Simulation summary

## KAgHgBr₅ [C2/c, no. 15]
r²SCAN+rVV10 results
density of states at the Fermi energy including spin-orbit interaction: 0.23 per eV per atom

## Sr₂PtCu [P2₁/m, no. 11]
DFT-r2SCAN results
density of states at the Fermi energy including spin-orbit interaction: 0.36 per eV per atom

## LaIr5Si2 [Immm]
DFT-r2SCAN results
density of states at the Fermi energy including spin-orbit interaction: 0.67 per eV per atom
cohesive energy including spin-orbit coupling: 6.36 eV atom⁻¹

## Ba₂EuPtO₆ [Fm3̄m, no. 225]
DFT-r2SCAN results
density of states at the Fermi energy including spin-orbit interaction: 0.48 per eV per atom

## ordered VW₀.₅Mo₁.₅ [Cmmm, no. 65]
DFT-r2SCAN results
density of states at the Fermi energy including spin-orbit interaction: 0.48 per eV per atom

## DyAuIn [P-62m]
DFT-r2SCAN results
density of states at the Fermi energy including spin-orbit interaction: 0.32 per eV per atom

## RuPtGaAl [F-43m]
DFT-r2SCAN results
density of states at the Fermi energy including spin-orbit interaction: 0.32 per eV per atom

## Ba4PtSeBr2 [P2/m]
r²SCAN+rVV10 results
density of states at the Fermi energy including spin-orbit interaction: 0.43 per eV per atom

## IrS4 [P21/c]
r²SCAN+rVV10 results
density of states at the Fermi energy including spin-orbit interaction: 0.46 per eV per atom
cohesive energy including spin-orbit coupling: 4.09 eV atom⁻¹

## Pd₅Sb₂ [C2/m, no. 12]
DFT-r2SCAN results
density of states at the Fermi energy including spin-orbit interaction: 0.42 per eV per atom

## Fe₆IrGe [R3̄m, no. 166]
DFT-r2SCAN results
density of states at the Fermi energy including spin-orbit interaction: 0.62 per eV per atom

## Rh₂PdSn₄ [C2/m, no. 12]
DFT-r2SCAN results
density of states at the Fermi energy including spin-orbit interaction: 0.32 per eV per atom